Computed values

Within PBEsol, NbTaC (P3m1) is found to have a formation energy of -0.61 eV per atom.

Within r2SCAN+rVV10, Sn₃InAg₂Zr₂ (Fmmm) is found to have a formation energy of -0.28 eV per atom.